Computed values

Compound & Symmetry & Case & Theory & Remark & Result \\
\hline
α-cristobalite SiO2(101) with 4.9 single silanols per nm² & - & B atom (in a molecule with no bond to the surface; bonded to 3 N) of intact adsorbed B(NMe2)3, coverage 0.61 per nm² & r²SCAN on r²SCAN+rVV10 geometries & - & ground-state QTAIM charge of B 2.21 e; Bader atomic charge q(B) in the core-hole final state, hole charge counted 1.41 e; Bader electrons gained by the adsorbate upon core-hole creation (overestimates the charge transfer) 0.07 \\
wurtzite GaN & - & Be–B defect pair (Be_i–B_Ga), charge +2, atom: B with 3 N at 1.45 to 1.55 Å and 1 Be at 1.89 Å, part of the defect & DFT (r2SCAN) & - & B Bader charge q (ground state) 2.15 e \\
h-BN & P6_3/mmc, no. 194 & vacancy–Si defect pair (VB–SiB), at the measured lattice, charge 0, atom: B with 2 N at 1.41 to 1.44 Å and 1 Si at 2.00 Å, 2.0 Å from the defect & DFT (r2SCAN) & - & B Bader charge q (ground state) 1.00 e; B Bader charge variation ΔQ with respect to the perfect lattice -1.22 e \\
boron in place of an copper atom in amorphous Cu50Ta50 & - & arithmetic mean over sites & DFT (r2SCAN) & a learned potential made the glass & Bader charge of B -1.02 e; atomic volume of B from Bader analysis 11.5 Å³; m_B 0 μB; nearest-neighbor distance of B 2.17 Å \\
cubic N1 Zr1 & Fm-3m, no. 225 & interstitial B diffusion, equilibrium configuration B replacing N (host N ejected), highest transition state for diffusion in 3D, 1-fold N coordination & DFT (r2SCAN) & - & Bader charge on B 0.26 e; V_Bader(B) 6.0 Å³ \\
Rh & Fm-3m & cleavage through a sheet of interstitial B in the (111) plane, 4.0 B per nm² or 1 per 4 primitive cells of the plane, neutral cell, cut between atomic planes 2.19 Å apart, with B on the relaxed surface after cleaving & DFT (r2SCAN) & r2SCAN probably overstates the clean faces' magnetism & Bader charge on B 0.42 e; shortest B-Rh interatomic distance 1.963 Å; B height above the topmost host atom 1.12 Å \\
tetragonal Al1 N2 Ti1 & I4_1/amd, no. 141 & interstitial B diffusion, on the way B takes a site of N and pushes that atom out, at the highest saddle for diffusion within the (001) plane, B next to 1 N & DFT (r2SCAN) & - & Bader charge on B 0.11 e; V_Bader(B) 7.1 Å³ \\